Computed values

* Rh [Fm-3m], decohesion at a (111) layer of silicon atoms substituting for rhodium, 1 Si per 4 primitive in-plane unit cells (planar density 4.0 × 10¹⁴ cm⁻²), electrically neutral cell, fracture plane between layers initially 2.19 Å apart: RPBE on rescaled r2SCAN geometries (remark: not checked against measurements) change in the rigid work of separation per Si atom (from the pure crystal's) -0.29 eV, peak traction (in rigid separation, estimated at r2SCAN's peak opening) 28.7 GPa, relative change in the peak traction (from the pure crystal's, estimated at r2SCAN's peak opening) -3.6 %
* reaction Ir(cyclo[CCH2CH2CHCHCH2CH2CH])* → Ir* + cyclo[CCH2CH2CHCHCH2CH2CH]* on Ir(111) precovered with 3.9 C per nm², simulation cell of 1.03 nm² in the surface plane: rev-vdW-DF2 (remark: this method puts whole depositions too far uphill; the layer rearranges into a higher form than its reference, and a lower one may exist; the search may have missed a lower arrangement of the layer) reaction energy (each species adsorbed separately) 1.53 eV
* the Σ3 (331)/(5 5 11)[1-10] asymmetric tilt grain boundary in diamond-cubic Si: GGA-PBEsol (remark: not checked against measurements) grain boundary energy 0.349 J/m²
* the reaction CNH* → CN* + H* on Si-terminated hexagonal MoSi2(10-11): harmonic transition-state theory on optB88-vdW//rev-vdW-DF2 (remark: the same calculation in rev-vdW-DF2 missed its lab check on barriers) log10 of the forward rate constant in s⁻¹ (200 °C) 2.2, log10 of the forward rate constant in s⁻¹ (300 °C) 4.1, log10 of the forward rate constant in s⁻¹ (400 °C) 5.5
* [TaOF2(OH)3]2- (solvent: water), geometry: octahedral, multiplicity: 1: ωB97M-V/SMD//B3LYP-D4 with 12 explicit outer waters total intrinsic atomic orbital charge on the outer waters -0.45 e
* gaseous WF5(NHMe)⁺, doublet, cation of: pentafluoro(methylamido)tungsten: ωB97X-D3(BJ) (remark: the ion is at best metastable) largest F-W-N angle 180 degrees
* reaction MoOCl4(g) + 4 Zn(C2H5)2(g) → Mo(s) + 4 Zn(C2H5)Cl(g) + 7/2 C2H4(g) + CO(g) + 3 H2(g): optB88-vdW//rev-vdW-DF2 (remark: this method missed its lab check, putting depositions too far uphill) electronic reaction energy 1.84 eV, reaction free energy with each gas at 1 bar (200 °C) -3.18 eV, reaction free energy with each gas at 1 bar (300 °C) -4.06 eV, reaction free energy with each gas at 1 bar (400 °C) -4.94 eV
* cubic BAs [F-43m], Si on B's site, with the pure elements as reservoirs: r2SCAN with HSE06 band edges (remark: not checked against measurements) formation energy with Fermi level in mid gap 1.69 eV, most stable charge with Fermi level in mid gap 1 e
* an isolated pair of neutral F and Mo atoms, lowest electronic state found, head-on collision, by centre-of-mass energy: scalar-relativistic ωB97M-V (remark: not checked against measurements) distance of closest approach (at 1 eV) 1.434 Å, distance of closest approach (at 3 eV) 1.384 Å, distance of closest approach (at 10 eV) 1.253 Å, distance of closest approach (at 30 eV) 1.077 Å, distance of closest approach (at 100 eV) 0.850 Å, distance of closest approach (at 300 eV) 0.658 Å
* an isolated pair of neutral Mo and Tc atoms, lowest electronic state found, head-on collision, by centre-of-mass energy: scalar-relativistic PBE0 (remark: not checked against measurements) distance of closest approach (at 1000 eV) 0.675 Å, distance of closest approach (at 3000 eV) 0.4782 Å
* single gas-phase pair of neutral Kr and Ir atoms, lowest state identified, spin-unrestricted SCF: scalar-relativistic r2SCAN net number of unpaired spins (0.35 Å apart) 3, net number of unpaired spins (0.4 Å apart) 1, net number of unpaired spins (0.45 Å apart) 1, net number of unpaired spins (0.5 Å apart) 1, net number of unpaired spins (0.6 Å apart) 1, net number of unpaired spins (0.7 Å apart) 1
* B-doped wurtzite Al0.67Sc0.33N with B on 16.7% of cation sites, single-domain (0001) epitaxial film, +3% biaxial strain, alloy modeled by one Al24Sc16B8N48 SQS: LDA (remark: not checked against measurements) elastic constant C11 241 GPa, elastic constant C12 126 GPa, elastic constant C13 123 GPa, elastic constant C33 158 GPa, elastic constant C44 111 GPa
* AlN, nitrogen self-interstitial, charge +2, spin 1/2, about C1 symmetry, nucleus: Al with 4 N at 1.83 to 1.95 Å, 2.75 Å from the atom with the most spin: PBEsol on HSE06 geometries (remark: the isotropic part lacks core polarization) isotropic ²⁷Al hyperfine coupling a 57.4 MHz, axial ²⁷Al hyperfine coupling b (A∥ = a + 2b) 8.71 MHz
* gas-phase protolysis Ru(EtCp)(dmpd) + N2H4 → Ru(NH2NH)(EtCp) + Hdmpd, Hdmpd: 2,4-dimethyl-1,3-pentadiene, dmpd: 2,4-dimethylpentadienyl: r2SCAN-D4//ωB97X-D3(BJ) (remark: the same calculation in ωB97M-V missed its lab check on transition metals' reaction enthalpies) reaction enthalpy at 298 K 144.4 kJ/mol
* cyclo[CH2CH2CH2CHCH] adsorbed on Si-terminated Mo5Si3(110): detailed balance with unit sticking on rev-vdW-DF2 (remark: this method missed its lab check on binding energies) log10 of the desorption rate constant in s⁻¹ (200 °C) 2.4, log10 of the desorption rate constant in s⁻¹ (300 °C) 5.2, log10 of the desorption rate constant in s⁻¹ (400 °C) 7.1
* bare Cu(111), reaction HfI4 → HfI3* + I* at a full inhibitor layer of pyridine (bound by pyridine → C5H4N* + ½ H2; 4.7 per nm²), 1.48 nm² cell, gas at 10 Pa: transition-state theory on rev-vdW-DF2//r2SCAN+rVV10 (remark: not checked against measurements; the inhibitors move aside, over an unknown barrier; with estimated vibrations) Arrhenius activation energy of the reaction from the adsorbed state (250 °C) 1.16 eV, log10 of the rate constant of the reaction from the adsorbed state in s⁻¹ (250 °C) 1.6, log10 of the reverse rate constant in s⁻¹ (250 °C) 10.7, log10 of the forward rate per site in s⁻¹, ignoring the reverse reaction (250 °C) -7.9
* polar orthorhombic Hf0.5Zr0.5O2 (space group 29) with a cation-site Ce fraction of 12.5%, biaxially strained (0%) (001) film, one Hf14Zr14Ce4O64 special quasi-random supercell, monodomain state, direction 1 the long axis and direction 3 the polar axis, with P measured from fluorite: r2SCAN+rVV10 (remark: not checked against measurements) elastic constant C44 86 GPa, elastic constant C55 83 GPa, elastic constant C66 117 GPa
* Al/o-HfO2/Al stack in short circuit ((001)-oriented Pca2_1 film, (111)-oriented metal), tFE = 8 cation layers, Al (fcc) strained to the FE, abrupt interfaces, single domain, P referenced to Fm-3m fluorite: LDA on r2SCAN+rVV10 geometries (remark: the same calculation in r2SCAN+rVV10 missed its lab check; the electrode is strained by up to 7.3%; includes any change in the interface's bonding) change in the electron barrier on polarization switching (pointing away from the electrode minus toward it) -0.06 eV
* amorphous Si3N4 with 4.3 × 10¹⁴ F/cm² and 4.3 × 10¹⁴ NH/cm², reaction N-H* + MoF6 → N-MoF5* + HF, lateral cell area: 1.16 nm²: HSE06-D3(BJ)//r2SCAN+rVV10 (remark: not checked against measurements; its edge-sharing tetrahedra may be unusually reactive; one patch of a glass that a learned potential made; the slab has a lower form) reaction energy (from the separated reactants to the adsorbed products) -0.61 eV, reaction energy (from the separated reactants to the separated products) -0.22 eV, desorption energy of the gaseous product 0.40 eV
* 4H-SiC [P63mc], silicon self-interstitial, 4H host, defect of charge -2 at the Si site having 4 C atoms between 1.88 and 1.89 Å away: r²SCAN (remark: leaves out electrons in basins with no nucleus) Bader charge of Si (mean over 3 atoms 3.2 Å from the defect's centre) 2.73 e, Bader charge of Si (mean over 2 atoms 3.3 Å from the defect's centre) 2.75 e, Bader charge of C (one atom 3.6 Å from the defect's centre) -2.71 e, Bader charge of C (one atom 3.7 Å from the defect's centre) -2.73 e, Bader charge of C (one atom 4.7 Å from the defect's centre) -2.76 e
* amorphous phase of In-Ga-Zn-O with 3:1:2 cation stoichiometry, O atom (bonded to 1 In, 1 Ga and 2 Zn at 1.87 to 2.20 Å) (the lower in coupling of 2 such), defect-free quenched configuration #6: LAK on r2SCAN geometries (remark: such values missed their lab check; a learned potential made the glass) quadrupole coupling C_Q of ¹⁷O -2.03 MHz
* the transition state of the gas-phase protolysis TiI4 + H2O2 → Ti(OOH)I3 + HI, singlet path: ωB97X-D3(BJ) H-I distance (forming bond) 1.92 Å, H-I Mayer bond order (forming bond) 0.52
* amorphous phase of In-Ga-Zn-O with 1:3:6 cation stoichiometry, O atom (bonded to 1 Ga and 3 Zn; 2.90 Å from the defect) at interstitial H (charge +1; as a hydroxyl; nearest metals Zn at 2.5 Å, Zn at 2.5 Å, Zn at 2.5 Å, In at 2.6 Å and Zn at 3.1 Å): LAK on r2SCAN geometries (remark: such values missed their lab check; a learned potential made the glass; the sign means little, as η is near 1) quadrupole coupling C_Q of ¹⁷O 1.47 MHz
* Al-substituted anatase TiO2 with 2 Al on the Ti sublattice and 1 vacancy on the O sublattice per 8 f.u., lowest arrangement found, (101) film at -2% biaxial strain, space group P-1: r2SCAN+rVV10 (remark: not checked against measurements; the anatase cell is partly reconstructed; functionals give different space groups; for one orientation of the dopants) effective coordination number of Ti 5.3, largest displacement of Ti from its ideal site 0.49 Å, largest displacement of O from its ideal site 1.28 Å
* amorphous InGaZnO4 of low density (5.53 g/cm³), In atom (bonded to 5 O and 1 H; to 5 O without the defect; 2.07 Å from the defect) at an O vacancy holding one H (charge +1; as H on metal; the missing O was bonded to 3 In and 1 Ga; nearest metals Ga at 1.9 Å, In at 2.2 Å, In at 2.4 Å, In at 2.6 Å and Zn at 3.3 Å): r²SCAN (remark: such values missed their lab check, which had only other elements; a learned potential made the glass; includes a lasting rearrangement of the glass; the sign means little, as η is near 1) quadrupole coupling C_Q of ¹¹⁵In -247 MHz, field-gradient asymmetry η 0.99
* V_O near the a-SiO2/a-InGaZnO4 interface, model 2, distance to interface 2 = 0.5 Å, in a-SiO2, neighbors 1 × Si, 2 × Zn, EF − E_VBM(a-InGaZnO4) = 0, μ from the O2 molecule: r²SCAN (remark: one site in one model; includes a wider rearrangement of the stack; not converged with the cell's size; not checked against measurements) formation energy (charge +2) 1.39 eV
* single silicon atom adsorbed on the Os/Si-terminated (110) face of OsSi in the CsCl structure, unreconstructed surface: r²SCAN (remark: this method missed its lab check on pure metals' adatoms; this ideal face wouldn't be stable in equilibrium; uses lower magnetic states in which it wasn't relaxed) migration barrier (along [001]) 0.67 eV, migration barrier (across [001]) 0.34 eV
* gas-phase reaction InMe2(OiPr) → InMe2(OH) + propene: PBE0-D3(BJ) magnitude of the transition state's imaginary frequency 1311 cm-1, C-H distance in the transition state (breaking bond) 1.597 Å, O-C distance in the transition state (breaking bond) 1.645 Å, O-H distance in the transition state (forming bond) 1.111 Å
* atomic F adsorbed on fluorinated monoclinic HfO2(001), with 7.6 bridging F per nm², θ = 0.95 nm⁻²: rev-vdW-DF2//r2SCAN+rVV10 (remark: not checked against measurements; one of several forms of this termination; the surface is metastable, as it has a lower form) adsorption energy (negative if bound) -2.34 eV, adsorption energy (against half a free F2 molecule) -1.16 eV
* hydrogenated amorphous silicon carbonitride (SiCN:H) with 39% H (modelled as Si36N22C28H54), reaction Si-H + CH3OH → Si-OCH3 + H2 of one molecule with one Si-H bond, at one 1.5 Å bond picked as typical, with the attacked Si bonded to 1 H, 1 N and 2 C, and the leaving H to 1 Si: r2SCAN+rVV10 (remark: barely checked against measurements; the glass is a bond-switching model; probably about 0.2 eV too low, to judge by coupled cluster on molecules) transition-state energy (relative to the free gas and the empty glass) 1.40 eV, activation barrier (from the molecule's lowest state beside the bond) 2.00 eV
* monoclinic (P21/c) HfO2 with Ca on 3.12% of the cation sites and compensating vacancies on 1.56% of the O sites, clamped to the polar phase's (001) plane at +2% biaxial strain, in its own lowest orientation, one quasi-random Hf31CaO63 cell: r2SCAN+rVV10 (remark: not checked against measurements) mean static permittivity (at fixed strain) 17.0, static permittivity normal to the film (at fixed strain, with its long axis in the film's plane and its twofold axis in the film's plane) 19.2, mean optical permittivity 4.50, lowest principal static permittivity (at fixed strain) 14.4, middle principal static permittivity (at fixed strain) 17.4, highest principal static permittivity (at fixed strain) 19.3
* AlMe2(OiPr) adsorbed on bare α-Al2O3(0001), undissociated, 0.73 molecules/nm²: r2SCAN+rVV10 (remark: at best metastable, as a reacted form is lower in r2SCAN+rVV10) shortest bond from adsorbate C to surface Al 2.12 Å, shortest bond from adsorbate Al to surface O 1.90 Å, shortest bond from adsorbate O to surface Al 1.85 Å, largest change in Al-C bond length on adsorption 0.304 Å, largest change in Al-O bond length on adsorption 0.216 Å, largest change in C-O bond length on adsorption 0.025 Å